DFT results

| formula | symmetry | case | theory | mean outward shift of the defect site's first shell of neighbours [Å] | largest shift of a host atom [Å] |
|---|---|---|---|---|---|
| Y6C2N | C2/m | neutral C-on-N antisite, 36-atom cell | r2SCAN | 0.019 | 0.034 |
| MgWPd₆ | P4/mmm | neutral Pd-site vacancy (next to 2 Mg, 8 Pd and 2 W), 32-atom simulation cell | r2SCAN | -0.047 | 0.127 |
| alpha-NbO2 | I41/a | neutral O vacancy (site 2 of 4), 48-atom cell | r2SCAN | -0.130 | 0.400 |
| Zn4SnGeO8 | C2/m | neutral O vacancy (next to 1 Sn and 3 Zn), 28-atom cell | HSE06 | -0.024 | 0.339 |
| ZrPt₂S₂Te₄ | P3m1 | neutral Te-on-Zr antisite, 36-atom simulation cell | r2SCAN+rVV10 | 0.077 | 0.247 |
| WMo₂S₃Se₃ | P3m1 | neutral Se-site vacancy (site 2 of 3), 36-atom simulation cell | r2SCAN+D3(BJ) | -0.051 | 0.061 |
| CdZn₂Te₃ | P3m1 | neutral Cd-site vacancy (site 1 of 2), 36-atom simulation cell | r2SCAN | -0.286 | 0.331 |
| Mg₉In₂Al | P4/mmm | neutral Al-on-In antisite, 48-atom simulation cell | r2SCAN | -0.042 | 0.043 |
| CaNiSi₃ | I4mm | neutral Si-site vacancy (5-fold site), 25-atom simulation cell | r2SCAN | 0.108 | 0.212 |
| Mg₂Si | Fm3̄m | neutral Si-site vacancy, 48-atom simulation cell | r2SCAN | -0.030 | 0.030 |
| MgZnSiO₄ | C2/m | neutral Si-site vacancy, 28-atom simulation cell | r2SCAN | 0.294 | 0.397 |
| Ti₂NbC₂N | I4mm | neutral Ti-site vacancy (next to 5 C and 1 N), 30-atom simulation cell | r2SCAN | 0.068 | 0.103 |
| Mg₄CuGa | C2/c | neutral Cu-on-Ga antisite, 24-atom simulation cell | r2SCAN | -0.051 | 0.101 |
| InAl₃P₄ | P4̄m2 | neutral In-site vacancy, 64-atom simulation cell | r2SCAN | -0.254 | 0.329 |
| Ta3TiVC5 | R3m | neutral V vacancy, 40-atom cell | r2SCAN | 0.050 | 0.074 |
| HfPdNiAl | P6₃mc | neutral Ni-site vacancy, 32-atom simulation cell | r2SCAN | 0.011 | 0.069 |
| Ag5Al | P4/mmm | neutral Ag-on-Al antisite, 24-atom cell | r2SCAN | 0.029 | 0.044 |
| CaP₂O₄H₄ | C2/c | neutral H-site vacancy (site 1 of 2), 66-atom simulation cell | r2SCAN+D3(BJ) | -0.023 | 0.120 |
| Ca2Ru3CoGe4 | P-4m2 | neutral Co-on-Ru antisite (site 2 of 3), 30-atom cell | r2SCAN | -0.061 | 0.061 |
| LaRhPdSi₂ | I4̄m2 | neutral Rh-on-Si antisite, 25-atom simulation cell | r2SCAN | 0.112 | 0.173 |
| Sc₄SnC₂Se | P6̄m2 | neutral Se-on-Sn antisite, 32-atom simulation cell | r2SCAN | -0.026 | 0.191 |
| AgSn₅ | Fmmm | neutral Ag-on-Sn antisite (site 2 of 3), 24-atom simulation cell | PBEsol | -0.257 | 0.634 |
| K₄CdBi₂ | R3̄m | neutral Cd-site vacancy, 28-atom simulation cell | r2SCAN | -1.114 | 1.114 |
| In₄AsSb₃ | Pm | neutral Sb-site vacancy (site 1 of 3), 32-atom simulation cell | r2SCAN | -0.277 | 0.983 |